Computed values

Crystal  Symmetry  Case  Method  Remark  Result
Zn₂InPN₄(110) slab  Pmn2₁, orthorhombic  In termination above N, from the bulk band edges  r2SCAN  -  ionization energy 4.86 eV
Ba2Pd5In4  Fmmm  (001) surface, ending in 2 Pd over Ba and, on the other side, ending in Ba over 2 In  r2SCAN  -  surface energy γ̄ (mean of top and bottom surfaces) 0.96 J m⁻²; tensile surface stress averaged over both faces and all in-plane directions 0.7 N/m
Sc₃Pt₂Au intermetallic  P4/mmm, tetragonal  (110)-oriented surface, Sc₃Pt₂Au termination above Sc₃Pt₂Au  r2SCAN  -  shift of the outer Sc atoms toward the vacuum, relative to the slab midplane 0.03 Å; shift of the outer Pt atoms toward the vacuum, relative to the slab midplane -0.24 Å; shift of the outer Au atoms toward the vacuum, relative to the slab midplane -0.15 Å
WMoSe4  P-3m1  (0001) surface, ending in Se over W, Se, Se and Mo, from the bulk band edges  HSE06  -  ionization energy 5.24 eV
L12 Ni₃Al(111) slab  -  Ni₃Al termination above Ni₃Al  r2SCAN  -  surface formation energy 2.12 J m⁻²
h-BN  P6₃/mmc, hexagonal  Be atom occupying a B lattice site  HSE06  shallow levels aren't counted  maximum stable defect charge q 0 e; most negative thermodynamically stable charge state -1 e
KPO₂F₂(100) slab  Pnma, orthorhombic  half a plane of F termination above PO₂, F, K, half a plane of F and K  r2SCAN  -  shift of the outer F atoms toward the vacuum, relative to the slab midplane -0.98 Å
C₇H₆Cl₂N₄  P2₁/c, monoclinic  O atom occupying a Cl lattice site, 4e site (0.39, 0.1, 0.78), in equilibrium with the decomposition products of the host  r2SCAN+rVV10 with HSE06 band edges  -  defect formation energy at mid-gap 1.80 eV
scandium titanium nitride (Sc₅TiN₆)  C2/m, monoclinic  (Sc_Ti + Ti_Sc) defect complex, charge: 0  r2SCAN  -  ΔE for site exchange of a nearby atom pair 0.04 eV
Mn5GaSe8  F-43m  (100) surface, ending in half a plane of Ga over Mn2Se2  r2SCAN  -  WF 5.47 eV
Sr₂V₀.₂₅Rh₀.₇₅O₄  I4/mmm, tetragonal  substitutionally disordered alloy  r2SCAN+U  -  mean V–O NN distance 1.89 Å; mean Rh–O NN distance 2.00 Å
BaSbO2F  Cmcm  F vacancy, in the growth that favours it most  r2SCAN with HSE06 band edges  further charges may be stable  energy of formation for net charge +1 with the electron chemical potential at the VBM -1.33 eV; energy of formation for net charge 0 with the electron chemical potential at the VBM 1.55 eV